compound	method	remark	result
two-layer CaPSe$_3$ slab	r²SCAN+rVV10	-	normal stiffness 37.6 GPa/nm; shear stiffness 13.8 GPa/nm; gap between the layers' outermost nuclei 3.22 Å
two-layer Bi$_3$Te$_4$ slab	r²SCAN+rVV10	-	normal stiffness 30.5 GPa/nm; shear stiffness 20.7 GPa/nm; gap between the layers' outermost nuclei 2.65 Å
two-layer TaCoTe$_3$ slab	r²SCAN+rVV10	-	normal stiffness 48.7 GPa/nm; shear stiffness 21.6 GPa/nm; gap between the layers' outermost nuclei 2.64 Å
bilayer MoCoTeO6	r²SCAN+rVV10	this method failed a lab check: normal stiffness	normal stiffness 116 GPa/nm
two-layer TaOsS$_4$ slab	r²SCAN+rVV10	-	normal stiffness 73.2 GPa/nm; shear stiffness 21.3 GPa/nm; gap between the layers' outermost nuclei 2.56 Å
bilayer Nb2AgSe4	r²SCAN+rVV10	-	normal stiffness 72.8 GPa/nm; shear stiffness 8.82 GPa/nm; gap between the layers' outermost nuclei 3.13 Å
bilayer AcTe3	r²SCAN+rVV10	-	normal stiffness 43.1 GPa/nm; shear stiffness 11.7 GPa/nm; gap between the layers' outermost nuclei 3.76 Å
two-layer VTe$_2$ slab	r²SCAN+rVV10	-	normal stiffness 59.2 GPa/nm; shear stiffness 25.5 GPa/nm; gap between the layers' outermost nuclei 3.01 Å